Compound; Space group; Case; Method; Remark; Result
amorphous InGaZnO4 with a low mass density of 4.75 g cm⁻³; -; "O atom (bonded to 2 In and 2 Zn; 2.69 Å from the defect) at an O vacancy holding one H (charge -1; as H on metal; the missing O was bonded to 3 In; nearest metals In at 1.6 Å, In at 1.9 Å, In at 2.1 Å, Zn at 3.0 Å and Zn at 3.3 Å)"; LAK on r2SCAN geometries; "such values missed their lab check; a learned potential made the glass; it may ionize in a larger cell; metals trap two of the electrons, and in HSE06 such forms are almost never as stable as charge +1"; quadrupole coupling C_Q of ¹⁷O -1.83 MHz
HfO2; -; O recoil, monoclinic baddeleyite, a < b < c, β = 99°, PKA site CN = 4 (Hf), N = 192 atoms, T = 0 K, recoil angle ≈ 3° to [010] and 48° to a bonded neighbor's direction, O atom 2.7 Å ahead at impact parameter 0.4 Å, E_PKA = 24.8 eV, one MD run; r2SCAN molecular dynamics; may be off, as a trajectory didn't conserve energy well; "kinetic energy of the struck atom (at 2.6 fs) 23.37 eV; kinetic energy of the struck atom (at 3.91 fs) 21.63 eV; kinetic energy of the struck atom (at 5.92 fs) 17.91 eV; kinetic energy of the struck atom (at 8.84 fs) 12.37 eV; kinetic energy of the struck atom (at 12.27 fs) 8.84 eV; kinetic energy of the struck atom (at 18.71 fs) 4.58 eV"
gas-phase dissociation Ti(OMe)4⁻ → Ti(OMe)3⁻ + OCH3; -; -; ωB97M-V//ωB97X-D3(BJ); not checked against measurements; dissociation energy at 0 K 4.25 eV
BNB adsorbed on Mo(321); -; -; r2SCAN+rVV10//rev-vdW-DF2; the same calculation in rev-vdW-DF2 missed its lab check; formation energy (against BH3(g), NH3(g) and H2(g)) -3.66 eV
bond cleavage in adsorbed SiCl3N(C(CH3)(NCH(CH3)2))(CH(CH3)2) yielding the adsorbates SiCl2N(C(CH3)(NCH(CH3)2))(CH(CH3)2) and Cl on CoSi(100) with mixed Co/Si termination; -; -; optB88-vdW//rev-vdW-DF2; "not checked against measurements; a lower, chelated state may have been missed"; reaction energy (each species adsorbed separately) -1.73 eV
dissociative electron attachment to gas-phase SiH2FI yielding F⁻ and SiH2I; -; -; r2SCAN-D4//ωB97X-D3(BJ); not checked against measurements; thermochemical threshold energy at 0 K 2.95 eV
CHNH2* dissociation to CNH2* + H* on the IrAl(110) surface exposing both Al and Ir; -; -; optB88-vdW//rev-vdW-DF2; the same calculation in rev-vdW-DF2 missed its lab check; activation barrier from the adsorbed reactant 1.03 eV
the first intermediate in the aqueous cleavage of the Si-N bond of Si(NHSiH3)2(NH2)-NHSiH3 (a cluster model of silicon nitride) by water; -; "3 further explicit waters, in pure water, associative path; at this point: adduct"; ωB97M-V/SMD//B3LYP-D4; -; "Si-N Wiberg bond order (bond to the leaving group) 0.70; intrinsic atomic orbital charge on the central Si 1.71 e; intrinsic atomic orbital charge on the leaving N -1.16 e; Si-O Wiberg bond order (new bond) 0.56"
the reaction CH3CH(CH2)CH3* → CH3C(CH2)CH3* + H* on Al/Sc-terminated Al3Sc(111); -; -; harmonic transition-state theory on r2SCAN+rVV10//rev-vdW-DF2; the same calculation in rev-vdW-DF2 missed its lab check on barriers; "log10 of the forward rate constant in s⁻¹ (200 °C) 7.0; log10 of the forward rate constant in s⁻¹ (300 °C) 8.1; log10 of the forward rate constant in s⁻¹ (400 °C) 9.0; log10 of the backward rate constant in s⁻¹ (300 °C, per site at unit coverages) 7.7"
the gas-phase dissociative electron attachment e⁻ + C2F5 → C2F4⁻ + F; -; parent molecule: pentafluoroethyl radical; B2GP-PLYP-D3(BJ)//ωB97X-D3(BJ); not checked against measurements; thermochemical threshold energy at 0 K 3.16 eV
4H-SiC(000-1) with H on all other sites; -; reaction C3H8(g) → CH(CH3)2* + H* (dissociative adsorption) at two neighbouring top atoms (bare C and bare C), lateral cell area of 0.98 nm²; HSE06-D3(BJ)//r2SCAN+rVV10; not checked against measurements; "adsorption energy before reaction (negative if bound) -0.40 eV; reaction energy (from the separated reactants to the product) -3.23 eV"
otherwise clean 2×1 surface of fully strained Si0.5Ge0.5(001) on Si, in-plane strain −2.0%; -; "reaction CH2* → CH* + H* (decomposition of an adsorbed fragment; the group's H moves to a surface Si atom that is two bonds from its site) bridging the two atoms of one dimer (Si and Si), lateral cell area of 2.36 nm²"; transition-state theory on RPBE//r2SCAN+rVV10; "r2SCAN+rVV10 missed its lab check on barriers; one random arrangement of the alloy"; "log10 of the rate constant of crossing the barrier in s⁻¹ (400 °C) -2.2; log10 of the rate constant of crossing the barrier in s⁻¹ (600 °C) 1.4; log10 of the rate constant of crossing the barrier in s⁻¹ (800 °C) 3.6; log10 of the rate constant of crossing the barrier in s⁻¹ (1000 °C) 5.2"
CH3N(C)CH2CNCH3 on the (0001) surface of cobalt; -; -; rev-vdW-DF2; -; "shortest bond from adsorbate C to surface Co 1.84 Å; shortest bond from adsorbate N to surface Co 2.02 Å; longest C-N bond length within the adsorbate 1.47 Å; C-C bond length within the adsorbate 1.52 Å"
N_O in amorphous In-Ga-Zn-O (In:Ga:Zn = 1:3:2); -; EF − E_CBM = 0, vs. ½N2 and ½O2; HSE06; "a learned potential made the glass; not checked against measurements, and a related check on crystals missed; a single hole may be bound too weakly"; standard deviation over sites of the formation energy (charge 0) 0.23 eV
TiSi2(111) surface reaction TiI4* → TiI3* + I* (C54 structure, Si-terminated slab, 10.3 at./nm² of preadsorbed Cl); -; lateral cell area: 1.36 nm²; harmonic transition-state theory on RPBE//rev-vdW-DF2; "the layer has a lower arrangement that the search missed; the surface itself rearranges; counts from the reactant's rearranged layer; the top may be too high, as its layer is in a higher form than the reactant's; may include a further rebuilding of the surface; may be too fast, as any rise to the separated fragments isn't counted"; log10 of the reaction probability per collision from the gas (300 °C, if the layer doesn't block it) -24.3
pristine p(2×2)-reconstructed Si(100) with buckled dimers; -; "O atom (bonded to S, and to Si of the surface; one of 2 alike) of intact adsorbed SO2, adsorbate coverage of 0.85 per nm²"; PBEsol ΔSCF on r2SCAN+rVV10 geometries; its lab check passed, but had no case like this; core-level O 1s binding energy (from the vacuum level of the adsorbate-free surface, calibrated to one measured line) 536.81 eV
the gas-phase insertion NbI5 + SiCl2 → Nb(SiCl2I)I4; -; -; ωB97X-D3(BJ); the bond is only partly broken in the product; "Nb-I distance (broken bond, in the product) 3.06 Å; Nb-I Mayer bond order (broken bond, in the product) 0.51; Nb-Si distance (new bond in the product) 2.56 Å; Nb-Si Mayer bond order (new bond in the product) 0.91; Si-I distance (new bond in the product) 2.46 Å; Si-I Mayer bond order (new bond in the product) 0.95"
the reaction C2* → 2 C* on N/Ti-terminated TiN(100); -; -; harmonic transition-state theory on r2SCAN+rVV10//rev-vdW-DF2; the same calculation in rev-vdW-DF2 missed its lab check on barriers; "log10 of the forward rate constant in s⁻¹ (200 °C) -5.7; log10 of the forward rate constant in s⁻¹ (300 °C) -2.5; log10 of the forward rate constant in s⁻¹ (400 °C) -0.3; log10 of the backward rate constant in s⁻¹ (300 °C, per site at unit coverages) 7.0"
gas-phase dissociative electron attachment e⁻ + SnMe3Br → SnMe3⁻ + Br; -; -; r2SCAN-D4//ωB97X-D3(BJ); not checked against measurements; thermochemical threshold energy at 0 K 2.18 eV
hydrogenated amorphous silicon carbonitride (SiCN:H) with 39% H (modelled as Si36N22C28H54); -; reaction Si-CH3 + H2S → Si-SH + CH4 of one molecule with one Si-CH3 bond, mean over 3 typical bonds; rev-vdW-DF2 on r2SCAN+rVV10 geometries; "the same calculation in r2SCAN+rVV10 missed its lab check on reaction energies; the glass is a bond-switching model"; reaction energy (from the free gas and the empty glass, with the by-product removed to the gas, negative if favourable) -0.82 eV
AlN (wurtzite), Lu content 16.7% of cation sites; -; (0001) film, +2% biaxial strain, Al40Lu8N48 SQS cell, homogeneous polarization switching via the h-BN-like structure; LDA; not checked against measurements; "switching barrier 212.2 meV per formula unit; energy of the reversed state relative to the start, with the dopants left in place 1.7 meV per formula unit; spontaneous polarization (half the charge switched along c) 110.7 μC/cm²"
amorphous In-Ga-O with In:Ga = 1:1; -; "Ga atom (bonded to 4 O; 3.07 Å from the defect) at an O vacancy (charge +2; the missing O was bonded to 2 In and 1 Ga; nearest metals In at 2.2 Å, In at 2.4 Å, Ga at 2.8 Å, Ga at 3.1 Å and Ga at 3.4 Å)"; r2SCAN; "not checked against measurements; a learned potential made the glass; includes a lasting rearrangement of the glass; without the cell's charged background, about 0.2 eV higher per unit of positive charge; with the core hole its sign may differ"; "initial-state Ga 1s binding-energy shift (relative to its element's mean in the defect-free film) -0.08 eV; initial-state Ga 1s binding-energy shift (relative to the same atom without the defect) 0.19 eV"
reactant complex of the gas-phase reaction Zr(N(CH3)2)4 + Si(NH2)4 → Zr(NHSi(NH2)3)(N(CH3)2)3 + HN(CH3)2; -; "singlet; second reactant: a molecular model of an amino group; surface modeled: silicon nitride"; ωB97M-V//ωB97X-D3(BJ); not checked against measurements; enthalpy at 298 K relative to the separated reactants -73.3 kJ/mol
amorphous Ga-Zn-O with Ga:Zn = 1:1; -; "Ga atom (bonded to 4 O; 3.51 Å from the defect) at an O vacancy holding two H (charge 0; as two H on metals; the missing O was bonded to 2 Ga and 1 Zn; nearest metals Ga at 1.8 Å, Zn at 1.9 Å, Ga at 2.2 Å, Zn at 3.2 Å and Ga at 3.2 Å)"; r2SCAN; "such values missed their lab check; a learned potential made the glass"; "quadrupole coupling C_Q of ⁷¹Ga -9.8 MHz; field-gradient asymmetry η 0.82"
ordered In0.125Al0.875N; Cm; Co interstitial, chemically ordered alloy; HSE06; "a lower state may be missing; less sure for a partly filled d or f shell; a charge may not be stable; the host's gap may be too narrow; this method missed its lab check"; "transition level above valence band (0/-1) 4.50 eV; transition level below conduction band (0/-1) 0.05 eV"
α-quartz SiO2; P3221; Zr on Si's site next to interstitial H, charge -1, C1 symmetry, atom: the defect's H, with 1 Si, 1 Zr and 1 O as neighbours; r2SCAN; -; "on-site force constant (stiffest axis, with all other atoms held) 9.53 eV/Å²; on-site force constant (middle axis, with all other atoms held) 6.79 eV/Å²; on-site force constant (softest axis, with all other atoms held) 3.65 eV/Å²; harmonic zero-point energy with H less that with D 71 meV"
clean cubic TaN(100) in a distorted geometry; -; "surface Ta atom (bonded to 5 N, and to N of the adsorbate; 0.6 Å below the adsorbate-free surface's top heavy atom; one of 2 alike) beside intact adsorbed SiMe2(NMe2)2, adsorbate coverage of 0.65 per nm²"; r2SCAN ΔSCF on r2SCAN+rVV10 geometries; "its lab check passed, but had no case like this; the thin slab distorts; the surface is metastable, as it has a lower form; partly dissociated, with a bond stretched by over 18%; the slab is probably too thin, so it may be 0.4 eV off"; "core-level Ta 4f7/2 binding-energy shift (relative to the substrate's own line) -0.17 eV; initial-state part of the Ta 4f7/2 shift (relative to the substrate's own line) -0.29 eV; final-state (screening) part of the Ta 4f7/2 shift (relative to the substrate's own line) 0.12 eV"
rutile-type TaO2; -; r2SCAN-optimized geometry; HSE06; the lattice has imaginary phonons at 295 K in one or more functionals; "product ρλ of resistivity and mean free path (constant mean free path, along a) 30.3 ×10⁻¹⁶ Ω m²; product ρλ of resistivity and mean free path (constant mean free path, along c) 6.75 ×10⁻¹⁶ Ω m²; product ρλ of resistivity and mean free path (constant mean free path, from the conductivity's mean over directions) 14.0 ×10⁻¹⁶ Ω m²"
bare Cu(111); -; ordered monolayer of the amine C10H6F17N (R-NH2 → RNH2*, R = 1H,1H,2H,2H-perfluorodecyl), 3.04 molecules per nm², 1 per cell; optB88-vdW on rev-vdW-DF2 geometries; "not checked against measurements; noisy by about 0.05 eV"; work function of the uncoated surface 5.06 eV
Ru(0001) (clean surface); -; "(cyclopentadienyl)tris(dimethylamido)hafnium adsorbed on a full inhibitor layer of isopropanol (bound by iPrOH → C3H7O* + ½ H2; 3.8 per nm²), less one molecule per cell,, slab cell with a surface area of 1.57 nm²"; r2SCAN+rVV10; -; "shortest distance from the molecule's C to the surface's Ru 2.17 Å; height of the precursor's Hf above the undisturbed layer's top heavy atom 0.7 Å; net Bader charge of the adsorbed molecule -0.35 e"
the gas-phase reaction Sn(NEt2)2 → SnH(NEt2) + EtN=CHMe; -; -; ωB97M-V//PBE0-D3(BJ); not checked against measurements; "activation enthalpy at 298 K (one step) 116.8 kJ/mol; Gibbs energy of activation at 298 K and 1 bar (one step) 119 kJ/mol; Gibbs energy of activation at 500 K and 1 bar (one step) 119 kJ/mol; Gibbs energy of activation at 700 K and 1 bar (one step) 119 kJ/mol"
unsupported (001) nanosheet comprising 4 cationic layers of orthorhombic Pca21-ZrO2; -; polar axis: c, supercell: 1×2, negative-to-positive face transfer: 1 O²⁻ per 53 Å²; r2SCAN+rVV10; "not checked against measurements; it may have no barrier to the lower form; only metastable"; "surface stress along the cell's 5.06 Å edge (positive if tensile) 0.44 N/m; surface stress perpendicular to the cell's 5.06 Å edge (positive if tensile) -0.65 N/m; magnitude of the shear surface stress along the cell's 5.06 Å edge 0.26 N/m"